Computed values

* tetragonal NbTi2N3 (I4/mmm): WC density of electronic states g(E) within roughly 0.2 eV on either side of the Fermi level 0.419 states/eV per atom
* TiRu, thin film exposing the (110) face, thickness of about 9 Å, with substitution of the outermost Ru by Rh: LDA density of electronic states g(E) within roughly 0.2 eV on either side of the Fermi level 0.645 states/eV per atom